According to r2SCAN, a (100)-oriented surface of monoclinic TiPt2Zn2 in C2/m, #12 (9.2 Å slab) has a mean distance to the nearest neighbour of 2.567 Å, a distance between the film's outermost nuclei of 8.304 Å and a shortest distance between two atoms of 2.465 Å. According to PET-OMat-S (machine-learned potential), C substituting for B in CaYB2O6 in R-3 (1 in 8) has a substitution energy of 0.69 eV. According to r2SCAN, tetragonal BeTl2GeTe4 in I-42m, #121 has a formation energy of -0.29 eV/atom. At the HSE06 level, the (110) surface of CoNi2Cu2Al5 in P4mm (4.1 Å film) (remark: doubtful) shows a work function of 4.71 eV. According to PBEsol, rhombohedral Mg4IrRh3 in R-3m, #166 has a density of states within about 0.4 eV of the Fermi level of 0.809 states/eV per atom. According to r2SCAN+D3(BJ), a (110)-oriented surface of tetragonal AgSn in I4/m, #87 (15.0 Å slab) (remark: doubtful: it includes the strain energy of another functional's geometry) has a surface energy of 0.65 J/m2. According to LDA, double perovskite Ca2OsInO6 (remark: not the ground state) has a largest spin moment on one atom of 1.799 μB. According to r2SCAN, a Se dopant on a Te site (Se_Te) (next to 4 Hg) in orthorhombic ordered Mg0.2Cd0.4Hg0.4Te in F222, #22 (substitution level 1/15) has a substitution energy of -0.05 eV. According to PET-OMAD-S (machine-learned potential), a (001)-oriented surface of orthorhombic IrAl3 in Cmcm, #63 (4.2 Å slab) has a surface energy of 1.92 J/m2. According to LDA, the (010) surface of In2AlNP2 in Imm2 (5.9 Å film) has a computed band gap of 0.00 eV. According to LDA+U, Na2ScCrO4 in P2/m has a largest spin moment on one atom of 2.958 μB. At the r2SCAN level, neutral interstitial Ti (Ti_i) in orthorhombic CuAlTiS4 in Imma, #74 (28-site supercell) shows a largest shift of a host atom of 0.312 Å. According to HSEsol, a (101)-oriented surface of tetragonal SrMnSb2 in P4/nmm, #129 (12.2 Å slab) (remark: not the ground state) has a density of states within about 0.2 eV of the Fermi level of 0.171 states/eV per atom, a spin polarisation near the Fermi level of 62.61 % and a largest spin moment on one atom of 4.218 μB. At the LDA level, NbMoCr2C2 in P4mm shows a computed band gap of 0.00 eV. At the HSE12s level, tetragonal Rh5AgIn4 in P4/mmm, #123 shows a computed band gap of 0.00 eV. At the PBEsol level, a neutral As vacancy (site 5 of 6) in In6GaNAs6 in P1 (42-atom cell, from the pure elements) (remark: doubtful: the cells may differ in a second way, such as a distortion that only some of them made, so their differences needn't come from the stated change) shows a formation energy of 1.33 eV. At the r2SCAN level, a Fe dopant on a Cu site (Fe_Cu) (site 1 of 2) in tetragonal RhCu3 in I4/mmm, #139 (substitution level 1/24) shows a substitution energy of -0.15 eV. At the PBEsol level, RhZnSb in F-43m (remark: without LO-TO splitting) shows a highest zone-center phonon of 193 cm-1. At the r2SCAN level, a (110)-oriented film of CoPt2Cu (ca. 8 Å thick, outermost cobalt exchanged for rhodium) shows a magnetic moment of 0.56 μB/atom. According to r2SCAN, a (100)-oriented surface of tetragonal Rh3CuGa4 in I4/mmm, #139 (4.0 Å slab) has a work function of 4.69 eV. According to PET-MAD-S 1.6+D3(BJ) (machine-learned potential), monoclinic SnSiGeSe6 in C2, #5 has a bulk modulus of 24 GPa. According to PET-MAD-S 1.6 (machine-learned potential), a neutral W vacancy (15-fold site) in V9W4 in R-3m (52-atom cell, V-rich) has a formation energy of 4.71 eV. At the vdW-DF-cx level, a neutral interstitial H atom (H_i) in monoclinic MgGeP2O8 in C2/m, #12 (48-site supercell) shows a computed gap between filled and empty levels of 0.000 eV. According to HSE06, a (100)-oriented surface of monoclinic BaMnAs2O8 in C2/m, #12 (8.1 Å slab) (remark: not the ground state) has a mean distance to the nearest neighbour of 1.774 Å, a distance between the film's outermost nuclei of 7.690 Å and a shortest distance between two atoms of 1.658 Å.